Simulation summary

Task: estimate the r2SCAN result for the (3 3 1) facet of Co<sub>7</sub>Fe (Fm-3m).
Answer: surface energy 2.7 J/m²

Task: estimate the r2SCAN result for Sn<sub>4</sub>Ti<sub>7</sub> (P6<sub>3</sub>/mmc).
Answer: mean surface energy of the equilibrium shape 1.492 J/m², share of the equilibrium shape on its main form of face 49 %, flatness of the equilibrium shape 1.05, elongation of the equilibrium shape 1, sphericity of the equilibrium shape 0.95 and formation energy of a 5 nm particle -0.153 eV per atom

Task: estimate the r2SCAN+rVV10 result for Pt<sub>2</sub>La<sub>5</sub>O<sub>12</sub> (C2/m).
Answer: formation energy -2.8 eV per atom

Task: estimate the r2SCAN, from the Fermi surface result for CoIr (P-6m2).
Answer: mean plasma frequency 6.29 eV

Q: What does TASK give for C<sub>4</sub>O<sub>2</sub>N<sub>10</sub> (P2<sub>1</sub>2<sub>1</sub>2<sub>1</sub>)?
A: The calculated excess of the least direct gap over the band gap in TASK is 0.03 eV.

Q: What does r2SCAN give for the (1 0 0) facet of Ti<sub>2</sub>BaNa<sub>4</sub>Si<sub>10</sub>B<sub>2</sub>O<sub>30</sub> (P-1)?
A: The ionization energy is 6.5 eV.

Q: What does r2SCAN give for K<sub>2</sub>EuWO<sub>8</sub>P (Ibca)?
A: The calculated band gap is 0.7 eV.

Task: estimate the r2SCAN result for InRu<sub>15</sub>B<sub>24</sub> (P3m1).
Answer: density 8.22 g/cm³, energy above competing phases 111 meV/atom, cohesive energy 6.36 eV/atom and states at Fermi level 0.19 per eV per atom